{"formula": "titanium aluminum carbide 312 MAX phase", "xc": "DFT-PBEsol", "remark": "not checked against measurements", "total Fermi surface area, summed over both spins [Å⁻²]": 15.9, "average Fermi velocity [×10⁵ m/s]": 4.30, "electronic density of states at the Fermi energy, N(EF) [states/(eV atom)]": 0.309}
{"formula": "Al", "sg": "Fm-3m", "xc": "TASK", "remark": "not checked against measurements", "total Fermi surface area, summed over both spins [Å⁻²]": 50.5, "average Fermi velocity [×10⁵ m/s]": 18.4, "electronic density of states at the Fermi energy, N(EF) [states/(eV atom)]": 0.278}
{"formula": "B2 BeRh", "xc": "DFT-HSE06", "remark": "not checked against measurements", "total Fermi surface area, summed over both spins [Å⁻²]": 49.0, "average Fermi velocity [×10⁵ m/s]": 11.4, "electronic density of states at the Fermi energy, N(EF) [states/(eV atom)]": 0.282}
{"formula": "B2 AlSc", "xc": "DFT-r2SCAN", "remark": "not checked against measurements", "total Fermi surface area, summed over both spins [Å⁻²]": 15.5, "average Fermi velocity [×10⁵ m/s]": 5.40, "electronic density of states at the Fermi energy, N(EF) [states/(eV atom)]": 0.357}
{"formula": "Heusler AlZrPd2", "xc": "TASK", "remark": "not checked against measurements; the lattice has imaginary phonons at 295 K in one or more functionals", "total Fermi surface area, summed over both spins [Å⁻²]": 28.1, "average Fermi velocity [×10⁵ m/s]": 5.42, "electronic density of states at the Fermi energy, N(EF) [states/(eV atom)]": 0.583}
{"formula": "Ag2LiGe", "sg": "#225", "xc": "DFT-PBEsol", "remark": "not checked against measurements", "total Fermi surface area, summed over both spins [Å⁻²]": 26.2, "average Fermi velocity [×10⁵ m/s]": 10.5, "electronic density of states at the Fermi energy, N(EF) [states/(eV atom)]": 0.244}
{"formula": "FeSi-type rhodium silicide", "xc": "DFT-HSE06", "remark": "not checked against measurements", "total Fermi surface area, summed over both spins [Å⁻²]": 3.27, "average Fermi velocity [×10⁵ m/s]": 3.71, "electronic density of states at the Fermi energy, N(EF) [states/(eV atom)]": 0.0988}
{"formula": "C54 titanium disilicide", "sg": "#70", "case": "a < b < c axis setting", "xc": "LAK", "remark": "not checked against measurements", "total Fermi surface area, summed over both spins [Å⁻²]": 25.4, "average Fermi velocity [×10⁵ m/s]": 7.27, "electronic density of states at the Fermi energy, N(EF) [states/(eV atom)]": 0.343}